Calculated properties

## single copper adatom on the (0001) surface of ruthenium with quarter-monolayer nitrogen coverage
transition-state theory on r²SCAN+rVV10 results
remark: not checked against measurements; the slab's magnetism may be an artefact; the added element's arrangement is assumed; the prefactor is assumed, and may be tenfold off
single-path hopping rate in the most favourable direction at 25 °C: 1.2e+10 s⁻¹
single-path hopping rate in the most favourable direction at 100 °C: 5.4e+10 s⁻¹
single-path hopping rate in the most favourable direction at 250 °C: 3.1e+11 s⁻¹

## single Na adatom on the Pt(100) surface
transition-state theory on PBEsol with r²SCAN+rVV10's prefactor results
remark: the same calculation in r2SCAN+rVV10 missed its lab check on barriers
single-path hopping rate in the most favourable direction at 25 °C: 3.6e+09 s⁻¹
single-path hopping rate in the most favourable direction at 100 °C: 1.3e+10 s⁻¹
single-path hopping rate in the most favourable direction at 250 °C: 6e+10 s⁻¹

## one Au adatom on strained Ti(0001) (εxx = εyy = +1.5%)
transition-state theory on r²SCAN+rVV10 with PBEsol's prefactor results
remark: not checked against measurements
single-path hopping rate in the most favourable direction at 25 °C: 1.9e+10 s⁻¹
single-path hopping rate in the most favourable direction at 100 °C: 4.7e+10 s⁻¹

## a single Al adatom on monolayer WSe2 under 1.5% of biaxial tension
transition-state theory on HSE06//r²SCAN+rVV10 with r²SCAN+rVV10's prefactor results
remark: the same calculation in r2SCAN+rVV10 missed its lab check on barriers; the program warned about an electronic state; may depend on the cell and k-mesh
single-path hopping rate in the most favourable direction at 25 °C: 1.8e+09 s⁻¹
single-path hopping rate in the most favourable direction at 100 °C: 1.1e+10 s⁻¹
single-path hopping rate in the most favourable direction at 250 °C: 7.9e+10 s⁻¹
single-path hopping rate in the most favourable direction at 400 °C: 2.4e+11 s⁻¹

## a single Al adatom on bare ZrN(100)
transition-state theory on RPBE with r²SCAN+rVV10's prefactor results
remark: the same calculation in r2SCAN+rVV10 missed its lab check on barriers; the program warned about an electronic state
single-path hopping rate in the most favourable direction at 25 °C: 1.7e-05 s⁻¹
single-path hopping rate in the most favourable direction at 100 °C: 0.060 s⁻¹
single-path hopping rate in the most favourable direction at 250 °C: 640 s⁻¹
single-path hopping rate in the most favourable direction at 400 °C: 110000 s⁻¹

## a single Co adatom on two layers of pseudomorphic Nb on Mo(110)
transition-state theory on RPBE with r²SCAN+rVV10's prefactor results
remark: not checked against measurements; functionals disagree on its spin; the added element's arrangement is assumed
single-path hopping rate in the most favourable direction at 25 °C: 2.1e+06 s⁻¹
single-path hopping rate in the most favourable direction at 100 °C: 3.1e+07 s⁻¹
single-path hopping rate in the most favourable direction at 250 °C: 6.7e+08 s⁻¹
single-path hopping rate in the most favourable direction at 400 °C: 3.7e+09 s⁻¹

## single bismuth adatom on the fluorine-terminated (111) surface of silicon (one fluorine atom per top-layer atom)
transition-state theory on PBEsol results
remark: the same calculation in r2SCAN+rVV10 missed its lab check on barriers; the adatom is metastable, as it's lower once it enters or rearranges the surface; an idealized termination; the prefactor is assumed, and may be tenfold off; only a scale, as the barrier is under 3 kT
single-path hopping rate in the most favourable direction at 25 °C: 5.3e+12 s⁻¹
single-path hopping rate in the most favourable direction at 100 °C: 6.9e+12 s⁻¹
single-path hopping rate in the most favourable direction at 250 °C: 1e+13 s⁻¹
single-path hopping rate in the most favourable direction at 400 °C: 1.3e+13 s⁻¹

## a single Ti adatom on bare TiN(111), ending in Ti
transition-state theory on RPBE with rev-vdW-DF2's prefactor results
remark: the same calculation in r2SCAN+rVV10 missed its lab check on barriers; the program warned about an electronic state; the slab's magnetism may be an artefact; only a scale, as the barrier is under 3 kT
single-path hopping rate in the most favourable direction at 250 °C: 2.6e+11 s⁻¹
single-path hopping rate in the most favourable direction at 400 °C: 4.3e+11 s⁻¹

## single Co adatom on the Ta(100) surface
transition-state theory on RPBE with r²SCAN+rVV10's prefactor results
remark: the same calculation in r2SCAN+rVV10 missed its lab check on barriers
single-path hopping rate in the most favourable direction at 25 °C: 3.4e-10 s⁻¹
single-path hopping rate in the most favourable direction at 100 °C: 8.7e-06 s⁻¹
single-path hopping rate in the most favourable direction at 250 °C: 0.92 s⁻¹
single-path hopping rate in the most favourable direction at 400 °C: 560 s⁻¹

## single Si adatom on the Nb(100) surface
transition-state theory on RPBE with r²SCAN+rVV10's prefactor results
remark: the same calculation in r2SCAN+rVV10 missed its lab check on barriers
single-path hopping rate in the most favourable direction at 25 °C: 5.3e-19 s⁻¹
single-path hopping rate in the most favourable direction at 100 °C: 9.8e-13 s⁻¹
single-path hopping rate in the most favourable direction at 250 °C: 1.4e-05 s⁻¹
single-path hopping rate in the most favourable direction at 400 °C: 0.13 s⁻¹

## single W adatom on Ag(111) with both in-plane lattice constants reduced by 3%
transition-state theory on r²SCAN+rVV10 results
remark: not checked against measurements; only a scale, as the barrier is under 3 kT
single-path hopping rate in the most favourable direction at 25 °C: 3.9e+11 s⁻¹
single-path hopping rate in the most favourable direction at 100 °C: 4.7e+11 s⁻¹
single-path hopping rate in the most favourable direction at 250 °C: 5.9e+11 s⁻¹
single-path hopping rate in the most favourable direction at 400 °C: 6.6e+11 s⁻¹

## single Os adatom on the Au(100) surface
transition-state theory on r²SCAN+rVV10 results
remark: this method missed its lab check on barriers; the adatom is metastable, as it's lower once it enters or rearranges the surface
single-path hopping rate in the most favourable direction at 25 °C: 1.9e-12 s⁻¹
single-path hopping rate in the most favourable direction at 100 °C: 1.5e-07 s⁻¹
single-path hopping rate in the most favourable direction at 250 °C: 0.054 s⁻¹
single-path hopping rate in the most favourable direction at 400 °C: 66 s⁻¹

## single Au adatom on the Ir(110) surface
transition-state theory on PBEsol results
remark: the same calculation in r2SCAN+rVV10 missed its lab check on barriers
single-path hopping rate in the most favourable direction at 25 °C: 130 s⁻¹
single-path hopping rate in the most favourable direction at 100 °C: 14000 s⁻¹
single-path hopping rate in the most favourable direction at 250 °C: 3e+06 s⁻¹
single-path hopping rate in the most favourable direction at 400 °C: 5.8e+07 s⁻¹

## single Bi adatom on the Rh(111) surface
transition-state theory on r²SCAN+rVV10 with PBEsol's prefactor results
remark: this method missed its lab check on barriers; the slab's magnetism may be an artefact
single-path hopping rate in the most favourable direction at 25 °C: 1.3e+09 s⁻¹
single-path hopping rate in the most favourable direction at 100 °C: 5.2e+09 s⁻¹
single-path hopping rate in the most favourable direction at 250 °C: 2.5e+10 s⁻¹
single-path hopping rate in the most favourable direction at 400 °C: 6.1e+10 s⁻¹

## isolated F atom adsorbed on the basal plane of single-layer 1T-ZrS2
transition-state theory on r²SCAN+rVV10 results
remark: this method missed its lab check on barriers; may depend on the cell and k-mesh
single-path hopping rate in the most favourable direction at 25 °C: 2.7 s⁻¹
single-path hopping rate in the most favourable direction at 100 °C: 770 s⁻¹
single-path hopping rate in the most favourable direction at 250 °C: 480000 s⁻¹
single-path hopping rate in the most favourable direction at 400 °C: 1.7e+07 s⁻¹

## single W adatom on the Cu(100) surface alloy with 25 at.% Ni in the outermost layer
transition-state theory on PBEsol with r²SCAN+rVV10's prefactor results
remark: not checked against measurements; functionals disagree on its spin; the added element's arrangement is assumed
single-path hopping rate in the most favourable direction at 25 °C: 3.7e-12 s⁻¹
single-path hopping rate in the most favourable direction at 100 °C: 2.5e-07 s⁻¹
single-path hopping rate in the most favourable direction at 250 °C: 0.079 s⁻¹
single-path hopping rate in the most favourable direction at 400 °C: 89 s⁻¹

## single Zr adatom on the Ni(100) surface
transition-state theory on r²SCAN+rVV10 with RPBE's prefactor results
remark: this method missed its lab check on barriers; the adatom is metastable, as it's lower once it enters or rearranges the surface
single-path hopping rate in the most favourable direction at 25 °C: 10000 s⁻¹
single-path hopping rate in the most favourable direction at 100 °C: 480000 s⁻¹
single-path hopping rate in the most favourable direction at 250 °C: 3.8e+07 s⁻¹
single-path hopping rate in the most favourable direction at 400 °C: 4.4e+08 s⁻¹

## single Cu adatom on the Al(111) surface alloy with 25 at.% Ti in the outermost layer
transition-state theory on r²SCAN+rVV10 results
remark: not checked against measurements; the adatom is metastable, as it's lower once it enters or rearranges the surface; the added element's arrangement is assumed
single-path hopping rate in the most favourable direction at 25 °C: 1.1e+09 s⁻¹
single-path hopping rate in the most favourable direction at 100 °C: 4.9e+09 s⁻¹
single-path hopping rate in the most favourable direction at 250 °C: 2.6e+10 s⁻¹
single-path hopping rate in the most favourable direction at 400 °C: 6.7e+10 s⁻¹

## single Ir adatom on the Zn(0001) surface
transition-state theory on RPBE results
remark: the same calculation in r2SCAN+rVV10 missed its lab check on barriers; the adatom is metastable, as it's lower once it enters or rearranges the surface; the adatom is partly embedded, or the surface buckles under it; the prefactor is assumed, and may be tenfold off
single-path hopping rate in the most favourable direction at 25 °C: 0.88 s⁻¹
single-path hopping rate in the most favourable direction at 100 °C: 420 s⁻¹
single-path hopping rate in the most favourable direction at 250 °C: 520000 s⁻¹
single-path hopping rate in the most favourable direction at 400 °C: 2.9e+07 s⁻¹

## a single Na adatom on monolayer 1T-PtS2
transition-state theory on rev-vdW-DF2 with r²SCAN+rVV10's prefactor results
remark: the same calculation in r2SCAN+rVV10 missed its lab check on barriers; only a scale, as the barrier is under 3 kT
single-path hopping rate in the most favourable direction at 100 °C: 2e+11 s⁻¹
single-path hopping rate in the most favourable direction at 250 °C: 4.1e+11 s⁻¹
single-path hopping rate in the most favourable direction at 400 °C: 6e+11 s⁻¹

## single P adatom on monolayer MoSe2
transition-state theory on PBEsol with r²SCAN+rVV10's prefactor results
remark: the same calculation in r2SCAN+rVV10 missed its lab check on barriers
single-path hopping rate in the most favourable direction at 25 °C: 1.4e+08 s⁻¹
single-path hopping rate in the most favourable direction at 100 °C: 8.8e+08 s⁻¹
single-path hopping rate in the most favourable direction at 250 °C: 7e+09 s⁻¹
single-path hopping rate in the most favourable direction at 400 °C: 2.2e+10 s⁻¹